Calculated properties

optB88-vdW//rev-vdW-DF2 gives the reaction RuCp2(g) + 25/2 O2(g) → Ru(s) + 10 CO2(g) + 5 H2O(g) (remark: this method missed its lab check, putting depositions too far uphill) an electronic reaction energy of -52.88 eV, a reaction free energy with each gas at 1 bar (200 °C) of -53.33 eV, a reaction free energy with each gas at 1 bar (300 °C) of -53.51 eV and a reaction free energy with each gas at 1 bar (400 °C) of -53.69 eV. optB88-vdW//rev-vdW-DF2 predicts that the reaction MoF₅(gas) + 5/2 H₂O(gas) ⟶ Mo(solid) + 5/4 O₂(gas) + 5 HF(gas) (remark: this method missed its lab check, putting depositions too far uphill) has an electronic reaction energy of 6.99 eV, a reaction free energy with each gas at 1 bar (200 °C) of 5.27 eV, a reaction free energy with each gas at 1 bar (300 °C) of 4.94 eV and a reaction free energy with each gas at 1 bar (400 °C) of 4.61 eV. r2SCAN+rVV10//rev-vdW-DF2 gives the reaction 1/2 [RhCl3]2(g) + 3/4 Si2H6(g) → Rh(s) + 3/2 SiCl2(g) + 9/4 H2(g) (remark: this method missed its lab check, putting depositions too far uphill) an electronic reaction energy of -1.59 eV, a reaction free energy with each gas at 1 bar (200 °C) of -3.19 eV, a reaction free energy with each gas at 1 bar (300 °C) of -3.49 eV and a reaction free energy with each gas at 1 bar (400 °C) of -3.79 eV. optB88-vdW//rev-vdW-DF2 gives the reaction WF6(g) + 7/2 SiH4(g) → WSi2(s) + 3/2 SiF4(g) + 7 H2(g) (remark: this method missed its lab check, putting depositions too far uphill) an electronic reaction energy of -5.73 eV, a reaction free energy with each gas at 1 bar (200 °C) of -7.80 eV, a reaction free energy with each gas at 1 bar (300 °C) of -8.19 eV and a reaction free energy with each gas at 1 bar (400 °C) of -8.59 eV. r2SCAN+rVV10//rev-vdW-DF2 predicts that the reaction Ir(C2H4)2Cp(g) + 23/2 H2(g) → Ir(s) + 9 CH4(g) (remark: this method missed its lab check, putting depositions too far uphill) has an electronic reaction energy of -11.94 eV, a reaction free energy with each gas at 1 bar (200 °C) of -8.66 eV, a reaction free energy with each gas at 1 bar (300 °C) of -8.33 eV and a reaction free energy with each gas at 1 bar (400 °C) of -7.97 eV. RPBE//rev-vdW-DF2 gives the reaction TiBr4(g) + 7/3 [AlI3]2(g) + 7/2 H2(g) → TiAl(s) + 1/6 AlBr3(g) + 7/2 AlBrI2(g) + 7 HI(g) (remark: this method missed its lab check, putting depositions too far uphill) an electronic reaction energy of 7.80 eV, a reaction free energy with each gas at 1 bar (200 °C) of 4.46 eV, a reaction free energy with each gas at 1 bar (300 °C) of 3.84 eV and a reaction free energy with each gas at 1 bar (400 °C) of 3.23 eV. r2SCAN+rVV10//rev-vdW-DF2 predicts that the reaction Co(acac)2(g) + 3 SiH2Cl2(g) → CoSi2(s) + CH3CHCHC(CH3)O(g) + CH3CCH(g) + SiCl2(g) + HCHO(g) + CO(g) + 4 HCl(g) + H2O(g) (acac: acetylacetonate) (remark: this method missed its lab check, putting depositions too far uphill) has an electronic reaction energy of 8.15 eV, a reaction free energy with each gas at 1 bar (200 °C) of 3.48 eV, a reaction free energy with each gas at 1 bar (300 °C) of 2.58 eV and a reaction free energy with each gas at 1 bar (400 °C) of 1.67 eV. RPBE//rev-vdW-DF2 predicts that the deposition of NbSi₂(s) from NbBr₅(g) and 13/12 Si₃H₈(g), releasing 5/4 SiBr₄(g) and 13/3 H₂(g) (remark: this method missed its lab check, putting depositions too far uphill) has an electronic reaction energy of -1.68 eV, a reaction free energy with each gas at 1 bar (200 °C) of -3.35 eV, a reaction free energy with each gas at 1 bar (300 °C) of -3.66 eV and a reaction free energy with each gas at 1 bar (400 °C) of -3.97 eV. r2SCAN+rVV10//rev-vdW-DF2 predicts that the net deposition reaction Ni(CH₂CHCH₂)₂ (g) + 2 SiH₄ (g) -> NiSi₂ (s) + 3 C₂H₂ (g) + 6 H₂ (g) (remark: this method missed its lab check, putting depositions too far uphill) has an electronic reaction energy of 5.23 eV, a reaction free energy with each gas at 1 bar (200 °C) of 0.85 eV, a reaction free energy with each gas at 1 bar (300 °C) of 0.08 eV and a reaction free energy with each gas at 1 bar (400 °C) of -0.70 eV. r2SCAN+rVV10//rev-vdW-DF2 predicts that the reaction Ru(tmm)(CO)3(g) + 6 AlH3(N(CH3)3)(g) → RuAl6(s) + CH3C(CH2)CH3(g) + 6 N(CH3)3(g) + 3 CO(g) + 8 H2(g) (tmm: trimethylenemethane) (remark: this method missed its lab check, putting depositions too far uphill) has an electronic reaction energy of -0.81 eV, a reaction free energy with each gas at 1 bar (200 °C) of -7.76 eV, a reaction free energy with each gas at 1 bar (300 °C) of -9.14 eV and a reaction free energy with each gas at 1 bar (400 °C) of -10.52 eV. optB88-vdW//rev-vdW-DF2 predicts that the reaction 9 AlH3(N(CH3)3)(g) + 2 Co(CO)3(NO)(g) → Co2Al9(s) + 9 N(CH3)3(g) + 6 CO(g) + 23/2 H2(g) + N2(g) + 2 H2O(g) (remark: this method missed its lab check, putting depositions too far uphill) has an electronic reaction energy of -0.96 eV, a reaction free energy with each gas at 1 bar (200 °C) of -12.40 eV, a reaction free energy with each gas at 1 bar (300 °C) of -14.66 eV and a reaction free energy with each gas at 1 bar (400 °C) of -16.92 eV. rev-vdW-DF2 gives the reaction Ti(N(CH3)2)3Cp(g) + 2 SiHCl3(g) + 3 H2(g) → TiSi2(s) + 3 CH3NCH2(g) + 5/2 C2H4(g) + 6 HCl(g) (remark: this method missed its lab check, putting depositions too far uphill) an electronic reaction energy of 8.60 eV, a reaction free energy with each gas at 1 bar (200 °C) of 4.16 eV, a reaction free energy with each gas at 1 bar (300 °C) of 3.28 eV and a reaction free energy with each gas at 1 bar (400 °C) of 2.41 eV. optB88-vdW//rev-vdW-DF2 predicts that the reaction Ti(N(CH3)2)3Cp(g) + 2 [Al(N(CH3)2)3]2(g) → Al3Ti(s) + AlCp(g) + 15 CH3NCH2(g) + 15/2 H2(g) (remark: this method missed its lab check, putting depositions too far uphill) has an electronic reaction energy of 27.21 eV, a reaction free energy with each gas at 1 bar (200 °C) of 9.22 eV, a reaction free energy with each gas at 1 bar (300 °C) of 6.06 eV and a reaction free energy with each gas at 1 bar (400 °C) of 2.89 eV. rev-vdW-DF2 gives the reaction 1/2 IrAl(s) + Al(CH3)3(g) → 1/2 IrAl3(s) + 3/4 C(s) + 9/4 CH4(g) (remark: this method missed its lab check, putting depositions too far uphill) an electronic reaction energy of -1.64 eV, a reaction free energy with each gas at 1 bar (200 °C) of -1.99 eV, a reaction free energy with each gas at 1 bar (300 °C) of -2.07 eV and a reaction free energy with each gas at 1 bar (400 °C) of -2.14 eV. r2SCAN+rVV10//rev-vdW-DF2 gives the reaction 2 NiCp2(g) + 2 SiHCl3(g) + 2 H2(g) → Ni2Si(s) + SiCl4(g) + 4 CpH(g) + 2 HCl(g) (remark: this method missed its lab check, putting depositions too far uphill) an electronic reaction energy of -1.11 eV, a reaction free energy with each gas at 1 bar (200 °C) of -1.63 eV, a reaction free energy with each gas at 1 bar (300 °C) of -1.79 eV and a reaction free energy with each gas at 1 bar (400 °C) of -1.94 eV. r2SCAN+rVV10//rev-vdW-DF2 gives the reaction 4 RuSi(s) + [RuCl2(CO)3]2(g) → 3 SiO2(s) + 6 Ru(s) + 6 C(s) + SiCl4(g) (remark: this method missed its lab check, putting depositions too far uphill) an electronic reaction energy of -14.93 eV, a reaction free energy with each gas at 1 bar (200 °C) of -13.54 eV, a reaction free energy with each gas at 1 bar (300 °C) of -13.28 eV and a reaction free energy with each gas at 1 bar (400 °C) of -12.99 eV. r2SCAN+rVV10//rev-vdW-DF2 predicts that the reaction 12 NiSi2(s) + Ni(Me-amd)2(g) → Si3N4(s) + 13 NiSi(s) + 8 SiC(s) + 9 H2(g) (Me-amd: N,N'-dimethylacetamidinate) (remark: this method missed its lab check, putting depositions too far uphill) has an electronic reaction energy of -12.58 eV, a reaction free energy with each gas at 1 bar (200 °C) of -17.67 eV, a reaction free energy with each gas at 1 bar (300 °C) of -18.32 eV and a reaction free energy with each gas at 1 bar (400 °C) of -18.99 eV. rev-vdW-DF2 gives the reaction CoCp(CO)2(g) + 2 Al(CH3)2Cl(g) + 3 H2(g) → CoAl(s) + Al(CH3)Cl2(g) + CH3CHCH2(g) + C2H4(g) + 2 CO(g) + 2 CH3(g) + CH4(g) (remark: this method missed its lab check, putting depositions too far uphill) an electronic reaction energy of 2.82 eV, a reaction free energy with each gas at 1 bar (200 °C) of 1.52 eV, a reaction free energy with each gas at 1 bar (300 °C) of 1.20 eV and a reaction free energy with each gas at 1 bar (400 °C) of 0.91 eV. rev-vdW-DF2 predicts that the reaction Ta((CH3)3CN)(N(CH3)2)3(g) + 3 SiH2Cl2(g) → TaSi2(s) + CH3C(CH2)CH3(g) + 2 CH3NCH2(g) + SiCl2(g) + 2 HCN(g) + 9/2 H2(g) + 4 HCl(g) (remark: this method missed its lab check, putting depositions too far uphill) has an electronic reaction energy of 10.95 eV, a reaction free energy with each gas at 1 bar (200 °C) of 2.78 eV, a reaction free energy with each gas at 1 bar (300 °C) of 1.34 eV and a reaction free energy with each gas at 1 bar (400 °C) of -0.11 eV. RPBE//rev-vdW-DF2 predicts that the reaction Ni(CH2CHCH2)Cp(g) + SiH2Cl2(g) → NiSi(s) + 8/5 CpH(g) + 1/5 H2(g) + 2 HCl(g) (remark: this method missed its lab check, putting depositions too far uphill) has an electronic reaction energy of 0.26 eV, a reaction free energy with each gas at 1 bar (200 °C) of -0.90 eV, a reaction free energy with each gas at 1 bar (300 °C) of -1.12 eV and a reaction free energy with each gas at 1 bar (400 °C) of -1.34 eV. RPBE//rev-vdW-DF2 gives the reaction 3/4 Ni2Si(s) + SiH3Cl(g) → 3/2 NiSi(s) + 1/4 SiCl4(g) + 3/2 H2(g) (remark: not checked against measurements) an electronic reaction energy of -0.24 eV, a reaction free energy with each gas at 1 bar (200 °C) of -0.56 eV, a reaction free energy with each gas at 1 bar (300 °C) of -0.61 eV and a reaction free energy with each gas at 1 bar (400 °C) of -0.67 eV.